| Compound | Symmetry | System | Functional | Remark | Result |
|---|---|---|---|---|---|
| Ir3Cu2 | R-3m | (0001) surface, 10.7 Å film | DFT-r2SCAN | - | work function 5.77 eV |
| Ga6Zr10C | P-31m | - | DFT (LDA) | doubtful: it includes the strain energy of another functional's geometry | formation energy -0.65 eV per atom |
| Cu3InO2 | Ibam | - | SevenNet-l3i5 (machine-learned potential) | doubtful: it relaxed to a cell whose proportions differ from the given one's by over 8% | bulk modulus 75 GPa |
| Sn4Si3Ge5 | P3m1 | neutral Sn antisite on the Si site (site 1 of 3), 36-site supercell, all Δμ = 0 relative to the elemental phases | r2SCAN+D3(BJ) | doubtful: it includes the strain energy of another functional's geometry | formation energy 0.11 eV |
| MoRu2Al | - | (110) film, about 8 Å thick, with Co for the outermost Ru | DFT-r2SCAN | doubtful | work function 4.66 eV |
| BaCaS2 | P63/mmc | (11-20) surface, 6.2 Å film | DFT (LDA) | - | electron affinity 1.66 eV |
| PtNi(001) slab | I41/amd | d_slab = 7.6 Å | DFT (LDA) | - | surface energy 2.61 J/m² |
| PbSi3 | P-4m2 | Al replacing Pb, 1 in every 8 substituted | optB88-vdW | - | density of states within about 0.4 eV of the Fermi level 0.210 states/eV per atom |
| CN | Pnnm | - | DFT-r2SCAN | - | volume 6.2 Å³ per atom |
| Mo5S3Se7 | Cm | - | DFT-r2SCAN | - | theoretical smallest direct gap 1.396 eV |
| Al2Au2Sr | P4/nmm | - | DFT-PBEsol | - | formation energy -0.66 eV per atom |
| Pt3Fe | P4/mmm | Re replacing Fe, 1 in every 8 substituted | DFT-PBEsol | - | density of states within about 0.4 eV of the Fermi level 0.981 states/eV per atom; spin polarisation near the Fermi level -6.51 %; net spin moment of the cell 4.602 μB; largest spin moment on one atom 3.318 μB |
| antifluorite OsK2Br6 | - | neutral Br antisite on the Os site, 36 atoms per supercell | DFT-PBEsol | - | density of states within about 0.4 eV of the Fermi level 0.521 states/eV per atom; spin polarisation near the Fermi level -52.81 %; net spin moment of the cell 5.08 μB; largest spin moment on one atom 1.400 μB |
| HfWSi | Pnma | - | r2SCAN+rVV10 | - | density of states within about 0.4 eV of the Fermi level 0.366 states/eV per atom |
| GaCuPt2(100) slab | I4/mmm | d_slab = 6.0 Å | DFT-PBEsol | - | density of states within about 0.2 eV of the Fermi level 0.409 states/eV per atom |
| hexagonal FeMnP | P-62m | neutral P vacancy (next to 3 Fe and 6 Mn), 27 atoms per supercell | DFT-PBEsol | - | density of states within about 0.4 eV of the Fermi level 0.828 states/eV per atom; spin polarisation near the Fermi level -5.38 %; net spin moment of the cell 36.99 μB; largest spin moment on one atom 2.857 μB |